Simulation summary

InGaZnO4 (amorphous, quench rate = 3 K/ps), H atom (of a hydroxyl; nearest O at 0.997 and 1.60 Å; its O has Zn at 1.88 Å (which has 4 O), In at 2.20 Å (6 O)) at an O vacancy holding two H (charge +2; as one H on metal and a hydroxyl; the missing O was bonded to 1 In, 1 Ga and 2 Zn; nearest metals Ga at 1.9 Å, Zn at 2.1 Å, Zn at 2.5 Å, In at 2.6 Å and Ga at 3.5 Å)
functional: HSE06 on r2SCAN geometries
remark: such values missed their lab check, which had only other elements; a learned potential made the glass; includes a lasting rearrangement of the glass
²H quadrupole coupling constant C_Q: 0.197 MHz
ηQ: 0.04